Computed values

| crystal | symmetry | system | method | remark | result |
|---|---|---|---|---|---|
| Ba1 Bi2 Hf1 O6 | R3 | under +0.75% shear between [0001] and [1-100] | HSE06 | doubtful | conduction-band effective mass 0.97 m_0 |
| C2H8N4O3 | P21/c | external pressure of 1.5 GPa | DSH | - | theoretical minimum direct energy gap 9.384 eV |
| O8 V3 W1 | Cmmm | biaxially strained by -2% in the (001) plane | r²SCAN | - | DOS within ~0.4 eV of EF 0.371 states/eV per atom; spin polarisation of the electronic states near the Fermi level 98.78 %; largest single-site spin moment (m_max) 1.702 μ_B; E_strained − E_unstrained 11.84 meV atom⁻¹; direction-averaged in-plane stress σip (positive for tension) -8.860 GPa |
| Br2 Cl2 Rb1 Y1 | R3m | - | r²SCAN | - | a-axis length 5.096 Å; unit cell dimension c 25.75 Å; theoretical density 3.486 g/cm³; average nearest-neighbor distance 2.884 Å |
| Hf1 O10 V2 W1 | P4 | external pressure of 2.5 GPa | r²SCAN | - | onset energy of strong light absorption (abs. coeff. 10/μm) 3.420 eV; R at 589 nm 20.55 %; RI at 589 nm 2.656; extinction coefficient κ (λ = 589 nm) 0.074; RI at 193 nm 2.011; extinction coefficient κ (λ = 193 nm) 1.030 |
| Al4 As3 B2 N2 P1 | P1 | external pressure of 15 GPa | evGW0@r²SCAN | doubtful | onset energy of strong light absorption (abs. coeff. 10/μm) 3.300 eV; R at 589 nm 25.45 %; RI at 589 nm 3.034; extinction coefficient κ (λ = 589 nm) 0.072; RI at 193 nm 3.025; extinction coefficient κ (λ = 193 nm) 2.437 |
| Pd2 S6 Sn1 | C2/m | - | rev-vdW-DF2 | - | DOS within ~0.2 eV of EF 0.099 states/eV per atom |
| K6Fe2O5 | Cm | -0.8% uniaxial strain along [001] | HSE06 | - | unit cell dimension c 6.646 Å; theoretical density 2.682 g/cm³ |
| AuRhSe2 | P63/mmc | - | r²SCAN | - | formation energy -0.37 eV atom⁻¹ |
| Hf3Ga2 | P4/mbm | +3% biaxial strain in the (001) plane | WC | - | DOS within ~0.2 eV of EF 0.936 states/eV per atom |
| Ta1 Ti6 | I4/mmm | - | PBEsol | - | formation energy 0.09 eV atom⁻¹ |
| Mn1 Se3 V1 | P21/m | biaxially strained by +1.5% in the (001) plane | r²SCAN+rVV10 | - | average volume per atom 20.7 Å3/atom |
| Co4 Sn1 Zn3 | I4/mmm | - | SevenNet-0 (machine-learned potential) | - | arithmetic mean of the Voigt and Reuss shear moduli 46.22 GPa; polycrystalline Young's modulus (Hill) 126.5 GPa; c11 260.0 GPa; c12 82.37 GPa; c13 147.0 GPa; c33 176.7 GPa |
| Al2 N2 O1 S1 Zn2 | Pm | - | PBEsol | - | hole eff. mass (directional harmonic avg.) 0.526 m_0; arithmetic mean of the Voigt and Reuss shear moduli 43.58 GPa; polycrystalline Young's modulus (Hill) 117.1 GPa; polycrystalline Poisson's ratio ν (Hill average) 0.344; longitudinal wave speed cL in a polycrystal 6.591 km/s |
| Al2 Ba1 O6 Zr1 | P21/c | external pressure of 2.5 GPa | HSE06 | - | theoretical bandgap 5.71 eV |
| Ag2ZrSSe2 | Cmc21 | - | HSE06 | - | theoretical bandgap 1.63 eV |
| Zn4SSePo2 | I-42m | +2% uniaxial strain along [110] | HSE06 | - | theoretical minimum direct energy gap 0.905 eV |
| ordered Cd2SnS1.5Te1.5 | P3m1 | - | PET-OMAD-S (machine-learned potential) | - | softest optical mode frequency at q = 0 (negative if unstable) 30.67 cm^-1 |
| ordered Ba0.5Sr0.5PdRh2In4 | P2/m | - | mBEEF | doubtful: it includes the strain energy of another functional's geometry | formation energy -0.50 eV atom⁻¹ |
| Cu3 Pt4 | R3 | -0.5% strain applied along the [1-100] axis | PBEsol | - | DOS within ~0.2 eV of EF 0.806 states/eV per atom; E_strained − E_unstrained 0.304 meV atom⁻¹; uniaxial stress (tension positive) -0.999 GPa |
| Mg2Ag3Cd3 | P-6m2 | +1.6% uniaxial strain along [1-100], other dimensions held | LDA | - | DOS within ~0.2 eV of EF 0.307 states/eV per atom |
| C2 Se1 Sn1 Ti4 | P-6m2 | external pressure of 20 GPa | LDA (VWN) | - | DOS within ~0.2 eV of EF 0.391 states/eV per atom |
| CeIrAl4Sn2 | P4/mmm | - | r²SCAN | - | bulk modulus B 79 GPa |
| ordered Cd0.2Hg0.4Zn0.4Se | R3m | R3m chemical order, 0% hetero-pairs | Stillinger-Weber (force field) | - | average volume per atom 25.7 Å3/atom |
| Cd1 O6 Se1 Sr2 | Fm-3m | - | HSE06 | - | theoretical minimum direct energy gap 2.268 eV; arithmetic mean of the Voigt and Reuss shear moduli 61.32 GPa; polycrystalline Young's modulus (Hill) 160.3 GPa; c11 251.4 GPa; c12 82.08 GPa; c44 49.31 GPa |
| In4BNSb4 | R3m | - | r²SCAN | - | formation energy 0.24 eV atom⁻¹ |
| C9H9ClN2O2 | P-1 | - | HSE06+D3(BJ) | - | theoretical bandgap 3.50 eV |
| C1 N2 Nb2 V1 | P-3m1 | - | MACE-MPA-0 (machine-learned potential) | without LO-TO splitting | top zone-centre optical mode 505 cm^-1 |
| Cd1 Pb5 S3 Se3 | P4/mmm | - | r²SCAN | - | softest optical mode frequency at q = 0 (negative if unstable) -36.89 cm^-1 |
| VCu8 | I4/mmm | - | LDA | - | magnetic moment 0.27 μB/atom |
| MgCuAgI4 | Aem2 | - | r²SCAN | - | average volume per atom 35.1 Å3/atom |
| Cl1 H4 Na2 O4 Sc1 | P4/nmm | at the lattice parameters of Na2H4AlO4Cl | GW (G0W0@r²SCAN) | - | theoretical minimum direct energy gap 7.379 eV |